Calculated properties

| Crystal | Case | Method | Remark | Bond dissociation energy at 0 K [eV] |
|---|---|---|---|---|
| the gas-phase dissociation InCl(OH2) → InCl + H2O | - | r2SCAN-D4//ωB97X-D3(BJ) | not checked against measurements | 0.39 |
| removal of one chlorine atom from an isolated ZrHCl2 molecule to leave ZrHCl | - | B2GP-PLYP-D3(BJ)//ωB97X-D3(BJ) | not checked against measurements | 5.38 |
| gas-phase dissociation Cu(NEt2) → Cu + NEt2 | - | ωB97M-V//ωB97X-D3(BJ) | not checked against measurements | 1.97 |
| the gas-phase dissociation SiHI2 → SiHI + I | - | B2GP-PLYP-D3(BJ)//ωB97X-D3(BJ) | not checked against measurements | 1.97 |
| removal of one bromine atom from an isolated ZrBr2 molecule to leave ZrBr | - | CCSD(T)//ωB97X-D3(BJ) | not checked against measurements; a ground state's spin is unsure | 4.78 |
| dissociation of gaseous C2H5I into CH2I and CH3 | parent molecule: iodoethane | ωB97M-V//ωB97X-D3(BJ) | not checked against measurements | 3.82 |
| gas-phase dissociation AlMe(NMe2)2 → Al(NMe2)2 + CH3 | - | ωB97M-V//ωB97X-D3(BJ) | not checked against measurements | 3.75 |
| gas-phase dissociation GaMe3(NMe3) → GaMe3 + NMe3 | - | r2SCAN-D4//ωB97X-D3(BJ) | not checked against measurements | 0.88 |
| gas-phase dissociation Li(Me-amd) → Li + Me-amd | Me-amd: N,N'-dimethylacetamidinato | PBE0-D3(BJ)//ωB97X-D3(BJ) | not checked against measurements | 3.56 |
| the gas-phase dissociation BClBr → BCl + Br | - | ωB97M-V//ωB97X-D3(BJ) | not checked against measurements | 2.52 |
| gas-phase dissociation SiMe2(iPr) → SiMe(iPr) + CH3 | - | B2GP-PLYP-D3(BJ)//ωB97X-D3(BJ) | not checked against measurements | 2.71 |
| reaction C2F2(g) → 2 CF(g) | parent molecule: difluoroacetylene | PBE0-D3(BJ)//ωB97X-D3(BJ) | not checked against measurements | 5.08 |
| the gas-phase dissociation MoI4 → MoI3 + I | - | r2SCAN-D4//ωB97X-D3(BJ) | not checked against measurements | 2.48 |
| gas-phase dissociation SnCl4(SMe2) → SnCl4 + Me2S | - | r2SCAN-D4//ωB97X-D3(BJ) | not checked against measurements | 0.56 |
| removal of one hydrogen atom from an isolated PHBr molecule to leave PBr | - | CCSD(T)//ωB97X-D3(BJ) | not checked against measurements | 3.02 |
| the gas-phase dissociation Al(SiMe3)Cl → AlCl + SiMe3 | - | ωB97M-V//ωB97X-D3(BJ) | not checked against measurements | 0.95 |
| the gas-phase dissociation Hf(MeCp) → Hf + MeCp | - | r2SCAN-D4//ωB97X-D3(BJ) | not checked against measurements; an atom's spin-orbit lowering may be too small | 4.19 |
| gas-phase dissociation Rh(iPr-amd)(CO)2 → Rh(iPr-amd)(CO) + CO | iPr-amd: N,N'-diisopropylacetamidinato | r2SCAN-D4//ωB97X-D3(BJ) | not checked against measurements | 2.52 |
| removal of one chlorine atom from an isolated YCl2(SH) molecule to leave YCl(SH) | - | CCSD(T)//ωB97X-D3(BJ) | not checked against measurements | 5.36 |
| removal of one oxygen atom from an isolated MnOCl2 molecule to leave MnCl2 | - | CCSD(T)//ωB97X-D3(BJ) | not checked against measurements; some of this molecule's thresholds have a large triples correction; spin-contaminated | 2.39 |
| the gas-phase dissociation AlCl3(NCMe) → AlCl2(NCMe) + Cl | NCMe: acetonitrile | ωB97M-V//ωB97X-D3(BJ) | not checked against measurements | 5.43 |
| the gas-phase dissociation WSF2 → WSF + F | - | B2GP-PLYP-D3(BJ)//ωB97X-D3(BJ) | not checked against measurements | 6.18 |
| gas-phase dissociation In(OMe) → In + OCH3 | - | ωB97M-V//ωB97X-D3(BJ) | not checked against measurements | 3.35 |
| the gas-phase dissociation COBr2 → CBr2 + O | - | r2SCAN-D4//ωB97X-D3(BJ) | not checked against measurements | 7.39 |
| gas-phase dissociation W(C2Me2)(CO)4 → W(C2Me2)(CO)3 + CO | C2Me2: 2-butyne | PBE0-D3(BJ)//ωB97X-D3(BJ) | not checked against measurements | 2.01 |
| the gas-phase dissociation SnMe(OMe)2 → Sn(OMe)2 + CH3 | - | r2SCAN-D4//ωB97X-D3(BJ) | not checked against measurements | 0.74 |
| removal of one bromine atom from an isolated NbOBr3 molecule to leave NbOBr2 | - | CCSD(T)//ωB97X-D3(BJ) | not checked against measurements; some of this molecule's thresholds have a large triples correction | 3.78 |
| gas-phase dissociation GeHMe2 → GeHMe + CH3 | - | ωB97M-V//ωB97X-D3(BJ) | not checked against measurements | 2.07 |
| removal of one chlorine atom from an isolated SiFCl2I molecule to leave SiFClI | - | B2GP-PLYP-D3(BJ)//ωB97X-D3(BJ) | not checked against measurements | 4.58 |
| the gas-phase dissociation Mn(MeCp) → Mn + MeCp | - | PBE0-D3(BJ)//ωB97X-D3(BJ) | not checked against measurements | 2.47 |
| the gas-phase dissociation SOF4 → SOF3 + F | - | PBE0-D3(BJ)//ωB97X-D3(BJ) | not checked against measurements | 3.52 |
| the gas-phase dissociation Rh(C5Me5)(CO) → Rh(C5Me5) + CO | - | PBE0-D3(BJ)//ωB97X-D3(BJ) | not checked against measurements; a ground state's spin is unsure | 2.20 |